DFT results

Formula; Case; Functional; Remark; Lowest formation energy plus long-range migration barrier (charge +1) [eV]
H interstitial in amorphous In-Ga-Zn-O (In:Ga:Zn = 1:1:4); 156-atom sample no. 5, Fermi level at the conduction band minimum, against ½H2; DD-PBE0; "a learned potential made the glass; the activation energy is too high, to judge by measurements"; 0.78
H interstitial in amorphous In-Ga-Zn-O (In:Ga:Zn = 5:1:3); 168-atom sample no. 6, Fermi level at the conduction band minimum, against ½H2; HSE06 (relaxed in HSE06); "a learned potential made the glass; the activation energy is too high, to judge by measurements"; 0.03
H interstitial in amorphous In-Sn-Zn-O (In:Sn:Zn = 4:1:1); 150-atom sample no. 4, Fermi level at the conduction band minimum, against ½H2; r2SCAN meta-GGA; "a learned potential made the glass; the activation energy is too high, to judge by measurements on In-Ga-Zn oxides"; -0.34
H interstitial in an amorphous In-Zn mixed oxide (In:Zn = 2:1 by moles of metal); 168-atom sample no. 4, Fermi level at the conduction band minimum, against ½H2; r2SCAN meta-GGA; "a learned potential made the glass; the activation energy is too high, to judge by measurements"; -0.50
H at an interstitial site in a-In2O3; 180-atom sample no. 7, Fermi level at the conduction band minimum, against ½H2; DD-PBE0; "a learned potential made the glass; the activation energy is too high, to judge by measurements"; -0.02
H interstitial in amorphous In-Ga-Zn-O (In:Ga:Zn = 10:1:1); 177-atom sample no. 4, Fermi level at the conduction band minimum, against ½H2; HSE06 (relaxed in HSE06); "a learned potential made the glass; the activation energy is too high, to judge by measurements"; -0.15
interstitial H in amorphous InGaZnO4 of low density (5.53 g/cm³); 168-atom sample no. 8, Fermi level at the conduction band minimum, against ½H2; HSE06 (relaxed in HSE06); "a learned potential made the glass; the activation energy is too high, to judge by measurements"; 0.43
H interstitial in an amorphous In-Mg mixed oxide (In:Mg = 5:1 by moles of metal); mean over samples, Fermi level at the conduction band minimum, against ½H2; HSE06 hybrid DFT; "a learned potential made the glass; the activation energy is too high, to judge by measurements on In-Ga-Zn oxides"; -0.15
H interstitial in an amorphous In-Hf mixed oxide (In:Hf = 5:1 by moles of metal); 155-atom sample no. 2, Fermi level at the conduction band minimum, against ½H2; HSE06 (relaxed in HSE06); "a learned potential made the glass; the activation energy is too high, to judge by measurements on In-Ga-Zn oxides"; 0.37
interstitial H in amorphous In-W oxide (In:W = 5:1); 165-atom sample no. 5, Fermi level at the conduction band minimum, against ½H2; HSE06 hybrid DFT; "a learned potential made the glass; the activation energy is too high, to judge by measurements on In-Ga-Zn oxides"; 0.36
H interstitial in an amorphous Sn-Zn mixed oxide (Sn:Zn = 1:1 by moles of metal); 155-atom sample no. 2, Fermi level at the conduction band minimum, against ½H2; HSE06 hybrid DFT; "a learned potential made the glass; the activation energy is too high, to judge by measurements on In-Ga-Zn oxides"; -0.10